First-principles data

a-InGaZnO (In:Ga:Zn = 1:1:2) with one O atom replaced by N, oxygen site, original nearest neighbors: Zn 1.97 Å, In 2.12 Å, In 2.17 Å, In 2.30 Å / HSE06 hybrid DFT (remark: a learned potential made the glass; not checked against measurements, and a related check on crystals missed; a single hole may be bound too weakly; one site in one model) / transition level ε(+1/0) measured down from the CBM 0.82 eV / transition level ε(0/-1) measured down from the CBM 1.13 eV / transition level ε(+1/0) measured from the VBM 1.64 eV / transition level ε(0/-1) measured from the VBM 1.33 eV
cubic NbC (niobium monocarbide) (No. 225), Ru_i / optB86b-vdW on r2SCAN geometries (remark: not checked against measurements) / impurity formation energy of Ru with μ_Ru = E_bulk(Ru) 7.84 eV
amorphous InGaZnO4 of low density (4.75 g/cm³), O atom (bonded to 2 In and 1 Ga at 1.85 to 2.12 Å), defect-free, quenched sample 3 / r2SCAN with semicore states (remark: such values missed their lab check; a learned potential made the glass) / C_Q(¹⁷O) 4.85 MHz
otherwise hydrogen-terminated Si(110) surface, reaction GeH3* → GeH* + H2(g) (elimination from an adsorbed fragment; the group's H leaves with one of its own H atoms) at two bonded surface atoms (Si-GeH3 and Si-H), A = 1.25 nm² per surface cell / r2SCAN+rVV10 (remark: the surface rearranged as it relaxed) / zero-point vibrational contribution to the energy of reaction to the separated products -0.16 eV
the aqueous cleavage of the Si-O bond of Si(C3H7)(OH)2-OSiH3 (a cluster model of a low-k film or a silane's monolayer) by HF, 3 further explicit waters, etchant at 1 mol/L, associative path / LC-ωPBE-D3(BJ)/SMD//B3LYP-D4 (remark: this method missed its lab check) / largest free energy barrier at 25 °C measured from the reactants or any preceding minimum 68.7 kJ mol⁻¹ / log10(k_Eyring/s⁻¹) per bond at 25 °C with 1 mol/L etchant 0.8
γ-InSe (R3m), F on Se's site, on the 3a site with 3 In neighbours at a mean 2.65 Å / r2SCAN+rVV10 with HSE06 band edges (remark: this method missed its lab check) / transition level ε(+1/-1) measured from the VBM 0.84 eV / transition level ε(+1/-1) measured down from the CBM 0.31 eV
bromine–technetium neutral-atom pair in isolation, lowest state found, positive when the dipole vector (− to +) points toward Tc / scalar-relativistic r2SCAN / net electric dipole at a pair distance of 2.2 Å 3.13 D
atomic F adsorbed on graphite(0001), coverage of 0.77 nm⁻² / RPBE-D3//r2SCAN+rVV10 (remark: not checked against measurements) / E_slab+ads − E_slab − E_ads,free -1.53 eV / adsorption energy with respect to 1/2 F2(g) -0.55 eV
polar Pca2₁ Hf0.5Zr0.5O2 with cation-site fractions of 3.12% Y and 3.12% Ta, stress-free, single Hf15Zr15YTaO64 special quasirandom structure, collective polarization reversal through the nonpolar tetragonal intermediate / DFT-LDA (remark: not checked against measurements) / polarization reversal barrier 52.4 meV per formula unit / energy difference between the reversed and initial states at fixed dopant positions -1.1 meV per formula unit / half of the polarisation reversal 2P_s along the c-axis 56.3 μC/cm²
tetragonal VAl3 (vanadium trialuminide) (No. 139), (213) surface, outer planes as cut: Al/Al/Al/V at depths of 0.0/0.4/0.7/1.1 Å, axes: 3.8 × 3.8 × 8.3 Å / RPBE//rev-vdW-DF2 (remark: not checked against measurements) / surface energy γ (at mid-range chemical potentials) 1.57 J/m^2
bulk InF3 (R-3c), etch reaction InF3(s) + CH3OH(g) → InF2(OCH3)(g) + HF(g) / HSE06-D3(BJ)//r2SCAN+rVV10 (remark: only r2SCAN+rVV10 has a lab check's verdict) / energy of the overall reaction per atom removed 3.60 eV
amorphous In-Zn oxide (In:Zn = 1:3), In atom (with a share of the trapped electrons; neighbours O at 2.13, 2.15, 2.27 and 2.35 Å; nearest metal Zn at 2.70 Å; 6.16 Å from the defect) at interstitial H (charge -1; as a hydroxyl; nearest metals Zn at 2.4 Å, In at 2.5 Å, Zn at 2.6 Å, In at 2.6 Å and Zn at 2.8 Å) / r2SCAN ΔSCF (remark: not checked against measurements; a learned potential made the glass; metals trap two of the electrons, and in HSE06 such forms are almost never as stable as charge +1; includes a lasting rearrangement of the glass; without the cell's charged background, about 0.2 eV higher per unit of positive charge) / In 3d core-level shift (CLS) from the mean In binding energy in the pristine film -0.35 eV
the gas-phase silylation AlH(CH3)2 + SiH2Cl2 → Al(SiHCl2)(CH3)2 + H2 / transition-state theory with Eckart tunneling on PW6B95-D3(BJ)//ωB97X-D3(BJ) (remark: not checked against measurements) / base-10 logarithm of the limiting high-pressure rate constant k∞ in cm³ molecule⁻¹ s⁻¹ at 100 °C -27.2 / base-10 logarithm of the limiting high-pressure rate constant k∞ in cm³ molecule⁻¹ s⁻¹ at 200 °C -24.6 / base-10 logarithm of the limiting high-pressure rate constant k∞ in cm³ molecule⁻¹ s⁻¹ at 300 °C -22.9 / base-10 logarithm of the limiting high-pressure rate constant k∞ in cm³ molecule⁻¹ s⁻¹ at 400 °C -21.6
CH3C(CH3)N* + O* -> CH3C(CH2)N* + OH* on Mo (111) / optB88-vdW//rev-vdW-DF2 (remark: the same calculation in rev-vdW-DF2 missed its lab check) / barrier height from the separately adsorbed reactants 0.78 eV
amorphous InGaZnO_x (In/Ga/Zn molar ratio 3/1/2), O atom (bonded to 4 Zn; 2.60 Å from the defect) at an O vacancy holding one H (charge -1; as H on metal; the missing O was bonded to 2 In and 2 Zn; nearest metals In at 1.3 Å, In at 1.7 Å, In at 2.8 Å, Zn at 3.8 Å and Ga at 3.8 Å) / r2SCAN meta-GGA (remark: not checked against measurements; a learned potential made the glass; metals trap two of the electrons, and in HSE06 such forms are almost never as stable as charge +1; without the cell's charged background, about 0.2 eV higher per unit of positive charge; with the core hole its sign may differ) / initial-state chemical shift of the O 1s binding energy from its mean in the defect-free film -0.18 eV / initial-state contribution to the O 1s binding energy shift, referenced to the same atom with no defect present -0.14 eV
Y,Ge-codoped t-Hf0.5Zr0.5O2 (P42/nmc) with 6.25% Y and 3.12% Ge on the cation sublattice and 1.56% of O sites vacant for charge compensation, fully relaxed, single Zr15Hf14Y2GeO63 SQS / r2SCAN+rVV10 / average Bader charge of Y 2.27 e / average Bader charge of Hf 2.74 e / average Bader charge of Zr 2.69 e / average Bader charge of Ge 2.50 e / average Bader charge of O -1.36 e
thermally driven rhodium ALD on (111)-oriented Rh with (η5-C5H4Et)Rh(1,5-cod) in the first half-cycle and O2 in the second, doses: 10 Pa for 2 s then 100 Pa for 10 s, with 5 s purges, cod: 1,5-cyclooctadiene / a mean-field microkinetic model on optB88-vdW//rev-vdW-DF2 (worse than guessing on published processes) (remark: this model missed its lab check; depends on steps whose barriers are unknown; the model has no sink for the precursor's carbon, so any that stays limits growth) / lower limit of the ALD temperature window (scanned from 50 to 400 °C) 225 °C
α-quartz silica (No. 154), Ge_Si-O_i associate, charge 0, C1 symmetry, local vibrational mode: the only one, an asymmetric O-O-Si stretch, in a phonon gap / r2SCAN meta-GGA (remark: its lab check passed, but had no case like this) / change in harmonic vibrational frequency upon ¹⁸O labeling of the ¹⁶O atom of the defect -27.3 cm⁻¹ / change in harmonic vibrational wavenumber when one ¹⁶O located 1.48 Å from the defect's oxygen is replaced by ¹⁸O -17.1 cm⁻¹
the reaction SiN(C(CH3)(NCH(CH3)2))(CH(CH3)2)* → iPr-amd* + Si* on Si-terminated NiSi2(111), iPr-amd: N,N'-diisopropylacetamidinate / r2SCAN+rVV10//rev-vdW-DF2 (remark: not checked against measurements) / reaction energy with each species adsorbed separately -0.17 eV
orthorhombic TiSi (titanium monosilicide) (No. 62), isolated 0.73 nm thick (010) slab, 4 ML, T = 300 K, I ∥ [100] / RPBE on rescaled r2SCAN geometries (remark: not checked against measurements; very sensitive to the Fermi level) / conductance per unit width in the ballistic limit (Fermi energy shifted by -0.2 eV) 3.73 G₀/nm / conductance per unit width in the ballistic limit (Fermi energy shifted by -0.1 eV) 3.29 G₀/nm / conductance per unit width in the ballistic limit (Fermi energy shifted by +0.1 eV) 2.83 G₀/nm / conductance per unit width in the ballistic limit (Fermi energy shifted by +0.2 eV) 3.06 G₀/nm
CNC(CH3)NC(a) → CNC(CH2)NC(a) + H(a) on the Ru(0001) facet / RPBE//rev-vdW-DF2 / Ea from the adsorbed reactant 1.44 eV
a 5-atom Ta cluster on monolayer h-BN, lowest form found, unreacted with the surface / rev-vdW-DF2 (remark: the same calculation in r2SCAN+rVV10 missed its lab check) / cluster binding energy per atom vs. separated adatoms on the surface (positive = bound) 4.39 eV / dissociation energy for loss of one atom as an isolated adatom 5.77 eV / energy per metal atom referenced to the bulk phase of the metal 3.17 eV / cohesive energy per atom of the adsorbed cluster, including its bonding to the surface, vs. free atoms (positive = bound) 5.08 eV / reaction energy for dissociation into adsorbed fragments of 3 and 2 atoms 5.53 eV
antipolar orthorhombic (Pbca) ZrO2 with Sn on 3.12% of the cation sites and uncompensated vacancies on 3.12% of the O sites, stress-free, one quasi-random Zr31SnO62 cell / r2SCAN+rVV10 (remark: not checked against measurements) / relative energy with respect to the ferroelectric Pca2_1 phase -4.2 meV per formula unit
wurtzite-structure GaN containing 4.17 at.% zinc and 4.17 at.% zirconium relative to total cations, zero external stress, random alloy modelled by one Ga44Zn2Zr2N48 SQS, no domain walls / r2SCAN+rVV10 (remark: not checked against measurements) / piezoelectric stress coefficient e33 0.92 C m⁻² / piezoelectric stress coefficient e31 -0.46 C m⁻² / piezoelectric stress coefficient e15 -0.31 C m⁻² / e31,f piezoelectric coefficient of a substrate-clamped film -0.71 C m⁻²